First-principles data

compound & space group & system & method & remark & result & experimental value \\
\hline
trigonal BiCuAuAg & P3m1 & using the AgAuCuSn cell parameters & LDA & - & N(E) within ~0.2 eV of E$_F$ 0.318 states/eV per atom & - \\
Na2InAl & F-43m & on the lattice of Na2InGa & LDA & - & N(E) within ~0.2 eV of E$_F$ 0.210 states/eV per atom; average band velocity magnitude at E$_F$ 6.514 10⁵ m/s & - \\
hexagonal V$_2$SbTe & P$\bar{6}$m2 & using the Cr$_2$SbTe cell parameters & LDA & - & N(E) within ~0.2 eV of E$_F$ 1.194 states/eV per atom; average band velocity magnitude at E$_F$ 1.762 10⁵ m/s; spin polarisation near the Fermi level 51.21 %; largest on-site spin moment 1.360 μ_B & - \\
monoclinic Se & C2/m & - & PBE+D3(BJ) & doubtful & N(E) within ~0.2 eV of E$_F$ 0.177 states/eV per atom & - \\
B2 RhZr & - & - & PBEsol & - & N(E) within ~0.2 eV of E$_F$ 0.930 states/eV per atom; average band velocity magnitude at E$_F$ 5.607 10⁵ m/s & - \\
Sc2AlSb3 & P-6m2 & - & PBE+rVV10L & - & N(E) within ~0.2 eV of E$_F$ 0.323 states/eV per atom & - \\
cubic Pt & Fm$\bar{3}$m & - & PBEsol & - & N(E) within ~0.2 eV of E$_F$ 1.764 states/eV per atom; average band velocity magnitude at E$_F$ 4.380 10⁵ m/s; G$_H$ 63.37 GPa; VRH Young's modulus 177.2 GPa; elastic constant C$_{11}$ 358.1 GPa; elastic constant C$_{12}$ 254.3 GPa & shear modulus 61 GPa (fcc), Young's modulus 168 GPa (fcc), C11 347 GPa (cubic, single crystal, 298 K), C12 250.7 GPa (fcc, 298 K) \\
monoclinic Nb$_2$TaHfN$_4$ & P2/m & P = 5 GPa & revPBE & - & N(E) within ~0.2 eV of E$_F$ 0.369 states/eV per atom & - \\
tetragonal Cu$_2$Sc & I4/mmm & - & WC & - & N(E) within ~0.2 eV of E$_F$ 0.383 states/eV per atom; average band velocity magnitude at E$_F$ 5.035 10⁵ m/s & - \\
TiSiTe & - & atomically thin sheet, using the ZrSiTe cell parameters & SCAN & - & N(E) within ~0.2 eV of E$_F$ 0.357 states/eV per atom & - \\
TiNbSi2 & R-3m & - & PBE & - & N(E) within ~0.2 eV of E$_F$ 0.594 states/eV per atom; average band velocity magnitude at E$_F$ 3.577 10⁵ m/s & - \\
AgNbP2 & R-3m & - & LDA & - & N(E) within ~0.2 eV of E$_F$ 0.368 states/eV per atom; average band velocity magnitude at E$_F$ 3.571 10⁵ m/s & - \\